Compound; Symmetry; System; Theory; Result
NiAs-type niobium(II) sulfide; -; (10-10)-plane biaxial strain: +3%, cell clamped out of plane; DFT-LDA; "density of states within about 0.2 eV of the Fermi level 0.713 states/eV per atom; mean Fermi velocity 4.886 10⁵ m/s; energy relative to the unstrained cell 37.77 meV/atom; mean in-plane stress, positive in tension 12.61 GPa"
BaIr2Cu; R3m; -3.6% (0001) biaxial strain; HSE12s+SOC; "density of states within about 0.2 eV of the Fermi level 0.710 states/eV per atom; mean Fermi velocity 3.552 10⁵ m/s; energy relative to the unstrained cell 64.38 meV/atom; mean in-plane stress, positive in tension -13.45 GPa"
CsCl-type cobalt monoaluminide; -; +3.6% [110]/[001] shear strain; HISS; "density of states within about 0.2 eV of the Fermi level 0.178 states/eV per atom; mean Fermi velocity 3.677 10⁵ m/s; energy relative to the unstrained cell 8.165 meV/atom; shear stress 6.581 GPa"
W3Mo3SnGe; R3; -; HISS; density of states within about 0.2 eV of the Fermi level 0.406 states/eV per atom